First-principles data

| Crystal | Symmetry | Method | Result |
|---|---|---|---|
| RbNbMoO6 | P3 | HSE06 | calculated bandgap 4.63 eV |
| C10H2I2O2S2 | P21/c | r2SCAN + SOC | band gap Eg including spin-orbit coupling (r2SCAN) 1.05 eV |
| monoclinic MgBr₂·9H₂O | C2/c | r2SCAN+rVV10 | electron effective mass mn* (density of states) 0.44 m₀; NC (300 K) 7.3e+18 cm⁻³; splitting between the lowest and second-lowest conduction bands 0.53 eV; effective mass (holes) 42 m₀; m*_DOS,h 20 m₀; effective density of states in the valence band at 300 K 2.2e+21 cm⁻³ |
| monoclinic CdCl₂EuO₂Sr | Cm | r2SCAN | magnetic moment 1.00 Bohr magnetons per atom |
| orthorhombic Ge₂PtRb | Cmcm | r2SCAN | average volume per atom 24.9 A^3/atom |
| rhombohedral CaRh₈Y₃ | R3m | r2SCAN | ρλ product along the least favorable axis 15.6 ×10⁻¹⁶ Ω m² |
| hexagonal Co₆Ge₄La | P-6m2 | r2SCAN | average volume per atom 13.9 A^3/atom |
| trigonal O₆SrTeZr | P-31c | r2SCAN | band gap pressure coefficient 39.7 meV/GPa; calculated bandgap volume deformation potential αV -3.28 eV; calculated slope of the minimum direct gap vs. ln(V/V0) -3.27 eV; bulk modulus under hydrostatic loading 82.7 GPa |
| RbNaScCl5 | C2/c | HSE06 | calculated min. direct gap 5.25 eV; calculated band gap with SOC 5.22 eV |
| rhombohedral AtK₄O₆ | R-3c | r2SCAN | oxygen site moment 0.16 μ_B |
| hexagonal Ca₃In₃PtSn₂ | P-62m | r2SCAN | electronic density of states at the Fermi level N(EF) 0.26 per eV per atom |
| FrRb(O2)2 | C2/m | r2SCAN | electron effective mass mn* (density of states) 2.6 m₀; NC (300 K) 1.1e+20 cm⁻³; energy separation to the next conduction band of the same spin 0.00 eV; energy of the opposite-spin conduction band minimum above the CBM 3.10 eV; effective mass (holes) 5.7 m₀; m*_DOS,h 5.0 m₀ |
| ThCr2Si2-type Co₂LaP₂ | - | r2SCAN | shear modulus 63.7 GPa; tensile modulus 163 GPa; Poisson coefficient 0.28; mass density 6.64 g/cm³; bulk modulus under hydrostatic loading 121 GPa; universal anisotropy factor AU 1.3 |
| monoclinic HfK₃S₃ | C2/m | r2SCAN+rVV10 | CBM effective mass 1.40 m₀ |
| aluminogermanate sodalite Al₃BrGe₃Na₄O₁₂ | - | r2SCAN | formation energy relative to the convex hull 0.0 meV atom⁻¹; cohesive energy of the solid 5.10 eV atom⁻¹; mass density 2.93 g/cm³ |
| CaCu3Ga5 | Cmcm | r2SCAN | electronic density of states at the Fermi level N(EF) 0.28 per eV per atom |
| rhombohedral K₈CmO₆ | R-3 | r2SCAN | total magnetic moment 6 μB per formula unit; magnetisation μ0M 0.25 T |
| trigonal palladium(IV) oxide (PdO₂) | P-3m1 | r2SCAN+rVV10 shifted to the HSE06 gap | calculated onset energy in excess of the band gap Eg 0.42 eV; direct-transition absorption onset at α = 10 × 10⁴ cm⁻¹ 3.02 eV; direct absorption coefficient at 589 nm 0.00 per μm; ideal PCE at 0.5 μm absorber thickness (direct transitions only) 5.0 % |
| tetragonal triuranium silicide | - | r2SCAN | absorption cross section per unit volume of a small sphere in water from 400 to 700 nm 9.5 μm²/μm³; absorption cross section per unit volume of a small sphere in water from 700 to 1350 nm 2.4 μm²/μm³ |
| orthorhombic terbium sesquitelluride (Tb₂Te₃) | Fddd | r2SCAN+rVV10 | 5d-projected electron count per Tb site in the occupied bands 1.9; 5s-projected electron count per Te site in the occupied bands 1.7; occupied Te 5s band center relative to the valence band maximum -10.48 eV; 5p-projected electron count per Te site in the occupied bands 4.6; occupied Te 5p band center relative to the valence band maximum -2.04 eV |
| monoclinic BaFe₄LuO₇ | P2₁ | r2SCAN+U | shear modulus 39.3 GPa; tensile modulus 106 GPa; Poisson coefficient 0.35; mass density 6.06 g/cm³; bulk modulus under hydrostatic loading 119 GPa; universal anisotropy factor AU 0.33 |
| tetragonal Ag₃AuZr₄ | P4mm | r2SCAN | DOS at the Fermi level (SOC included) 0.54 per eV per atom |
| tetragonal Eu₂F₂Te | I4/mmm | HSE06 | calculated min. direct gap 2.35 eV |
| tetragonal Al₂CuFeIr₂Ti₂ | P-4m2 | r2SCAN | mean Fe spin moment together with the spin it induces in its surroundings 1.16 μ_B |
| ZnC2H6 | P21/c | r2SCAN+rVV10 | effective electron mass at 11° to the a* axis 0.46 m₀; electron effective mass along the b axis 2.0 m₀; effective mass of electrons at an angle of 11° to the crystallographic c axis 2.4 m₀ |
| RbPaBi2 | R-3m | r2SCAN+rVV10 shifted to the HSE06 gap | index of refraction at 589 nm for light polarized perpendicular to the c-axis 3.72; RI at 589 nm (along c) 3.28 |
| monoclinic Ag₂Al₂Se₃Te | C2 | r2SCAN + SOC | spin splitting ΔEVB 33 meV; valence-band spin-splitting coefficient α 0.39 eV Å; conduction-band spin splitting 0.00 meV; k-linear conduction-band spin-splitting coefficient 0.08 eV Å |
| monoclinic Ni₇O₂₄P₆Tl₄ | Cm | r2SCAN+U | elastic tensor component C44 42.4 GPa; elastic tensor component C55 39.0 GPa; elastic tensor component C66 52.1 GPa; elastic tensor component C15 -4.1 GPa; elastic tensor component C25 2.5 GPa; elastic tensor component C35 -6.6 GPa |
| tetragonal Al₉Pd₂Sr | I4₁/amd | r2SCAN | absorptive part of the interband relative permittivity at 0.5 eV 140; absorptive part of the interband relative permittivity at 0.75 eV 76; absorptive part of the interband relative permittivity at 1 eV 57; absorptive part of the interband relative permittivity at 1.25 eV 47; absorptive part of the interband relative permittivity at 1.5 eV 39; absorptive part of the interband relative permittivity at 2 eV 26 |
| orthorhombic C₁₆H₁₆CaO₅S | Cmc2₁ | HSE06 | calculated bandgap 4.96 eV |
| tetragonal LaNiPRhSn | P4/nmm | r2SCAN | DOS at the Fermi level (SOC included) 0.59 per eV per atom |
| CuTa2O6 | Immm | r2SCAN | a-axis electron effective mass 1.0 m₀; electron effective mass along the b axis 1.5 m₀; electron effective mass along c 3.2 m₀ |